Computed values

Zr at the Rh(111)/TiN(111) coincidence interface with Ti-terminated TiN, one solute atom per 1.00 nm², matched at 16:13 surface cells, rotated by 13.9°, TiN strained by -0.4% and -0.4%; DFT-r2SCAN (remark: not checked against measurements; an idealized interface, with no sites tried inside the TiN; the conductor would break within itself first); E<sub>seg</sub>^FS, solute from a bulk substitutional site in Rh to the TiN fracture surface (negative = binding) 2.96 eV
Rh(111)/Si-terminated 3C-SiC(111) coincidence interface containing Mo, one solute atom per 0.75 nm², matched at 4:3 surface cells, rotated by 30°, SiC strained by 0.7% and 0.7%; DFT-r2SCAN (remark: not checked against measurements; an idealized interface, with no sites tried inside the SiC; the conductor would break within itself first); ΔE<sub>seg</sub> (free surface) for a solute moving from a bulk Rh substitutional site onto the Rh fracture surface, negative if bound -0.35 eV
Si at the Rh/β-Si<sub>3</sub>N<sub>4</sub> coincidence phase boundary, (111) plane of Rh against (0001) plane of β-Si<sub>3</sub>N<sub>4</sub>, one solute atom per 1.56 nm², matched at 25:3 surface cells, rotated by 30°, Si3N4 strained by 2% and 2%; DFT-r2SCAN (remark: not checked against measurements; an idealized interface, with no sites tried inside the Si3N4; the host has moments that may be an artifact; the fracture surfaces are metastable; includes a transfer of charge that parted faces wouldn't have); E<sub>seg</sub>^FS, solute from a bulk substitutional site in Rh to the Si<sub>3</sub>N<sub>4</sub> fracture surface (negative = binding) 1.31 eV
Zr at the Rh(111)/α-quartz SiO<sub>2</sub>(0001) coincidence interface with O-terminated SiO<sub>2</sub>, one solute atom per 0.81 nm², matched at 13:4 surface cells, rotated by 13.9°, SiO2 strained by -1.5% and -1.5%; DFT-r2SCAN (remark: not checked against measurements; an idealized interface, with no sites tried inside the SiO2; the host has moments that may be an artifact; the fracture surfaces are metastable; the bare oxygen-rich face may have a lower form); ΔE<sub>seg</sub> (free surface) for a solute moving from a bulk Rh substitutional site onto the Rh fracture surface, negative if bound -0.57 eV
Sn solute atom in the Σ7 (321)/[-111] symmetric tilt GB in face-centred cubic Rh, one solute atom per 0.81 nm²; DFT-r2SCAN (remark: not checked against measurements; the host has moments that may be an artifact); solute energy at the fracture surface, left in place after cleavage, relative to substitutional solution in bulk Rh (negative = segregates) -1.54 eV